First-principles data

OH-terminated amorphous SiO2 (4.1 OH nm⁻²), reaction O-H* + Mo(NMe2)4 → O-Mo(NMe2)3* + HNMe2 (Mo(NMe2)4 = tetrakis(dimethylamido)molybdenum), A = 1.45 nm², P = 10 Pa by transition-state theory on ωB97M-V//r2SCAN+rVV10 (remark: r2SCAN+rVV10 missed its lab check on sticking probabilities; an upper limit; no saddle was found; one patch of a glass that a learned potential made; the slab has a lower form) => log10 of the fraction of impinging molecules that react at 250 °C 0.0
TiCl4 + HI → TiCl3I + HCl (gas-phase protonolysis) by transition-state theory with Eckart tunneling on ωB97M-V//ωB97X-D3(BJ) (remark: this method missed its lab check on rates) => base-10 logarithm of the high-pressure-limit probability of reaction per collision at 100 °C -13.5, base-10 logarithm of the high-pressure-limit probability of reaction per collision at 200 °C -11.2, base-10 logarithm of the high-pressure-limit probability of reaction per collision at 300 °C -9.8, base-10 logarithm of the high-pressure-limit probability of reaction per collision at 400 °C -8.7
amorphous Si3N4 film surface with NH2 and NH site densities of 4.3 and 4.3 nm⁻², respectively, reaction N-H* + HfCp(NMe2)3 → N-Hf(C5H5)(NMe2)2* + HNMe2 (HfCp(NMe2)3 = (cyclopentadienyl)tris(dimethylamido)hafnium) at a full inhibitor layer of methanesulfonic acid (bound by MeSO3H + NH2* → CH3SO3* + NH3; 3.4 per nm²), less one molecule per cell,, A = 1.16 nm², P = 10 Pa by transition-state theory on rev-vdW-DF2//r2SCAN+rVV10 (remark: not checked against measurements; its edge-sharing tetrahedra may be unusually reactive; no saddle was found; one patch of a glass that a learned potential made; the products lie above the transition state; the slab has a lower form; with estimated vibrations) => log10 of the fraction of impinging molecules that react at 250 °C -21.6
the gas-phase reaction CH3CH2SH + cyclo[OSiH2OSiH2OSiH2OSiH2] → CH3CH2SSiH2OSiH2OSiH2OSiH2OH, second reactant: a molecular model of a siloxane ring of four Si; surface modeled: silica by transition-state theory with Eckart tunneling on ωB97M-V//ωB97X-D3(BJ) (remark: not checked against measurements) => base-10 logarithm of the high-pressure-limit probability of reaction per collision at 100 °C -24.8, base-10 logarithm of the high-pressure-limit probability of reaction per collision at 200 °C -21.0, base-10 logarithm of the high-pressure-limit probability of reaction per collision at 300 °C -18.4, base-10 logarithm of the high-pressure-limit probability of reaction per collision at 400 °C -16.6